Simulation summary

Q: What does r2SCAN meta-GGA give for LiMnCrF6 (space group P4_2nm, No. 102)?
A: The calculated minimum vertical gap between the valence and conduction bands is 2.60 eV.

Task: estimate the rev-vdW-DF2 result for cesium hexabromoselenate (Cs2SeBr6) (space group Fm-3m, No. 225).
Answer: energy required to release solid Br 0.45 eV per Br atom

Task: estimate the DFT (PBE) result for NbSe2I2 (space group P-1).
Answer: enthalpy of formation -0.59 eV atom⁻¹

Q: What does r2SCAN meta-GGA give for Na8Fe3S8 (space group C2, No. 5)?
A: The E_compound − E_competing phases is 22 meV per atom.